DFT results

formula & symmetry & functional & result \\
\hline
bcc copper & - & r²SCAN & absorption of a small sphere in water (400 to 700 nm) 27 μm²/μm³; absorption of a small sphere in water (700 to 1350 nm) 1.3 μm²/μm³ \\
Cu$_{2}$AuAlSe$_{4}$ & I$\bar{4}$2m & r²SCAN & band centre from the Fermi level (filled shells, Se 4p) -3.39 eV \\
C$_{18}$H$_{6}$Br$_{2}$Cl$_{6}$N & P$\bar{1}$ & r²SCAN+rVV10 & energy above hull 283 meV/atom; cohesive energy 5.06 eV/atom; density 2.07 g/cm³ \\
ZnSnGe$_{2}$Cl$_{8}$ & P$\bar{1}$ & r²SCAN+rVV10 shifted to the HSE06 gap & onset of direct absorption at 1 per μm 4.02 eV; calculated onset above band gap 0.23 eV; onset of direct absorption at 10 per μm 4.06 eV; direct absorption at 589 nm 0.00 per μm; efficiency of an ideal solar cell 0.5 μm thick by direct absorption 0.0 % \\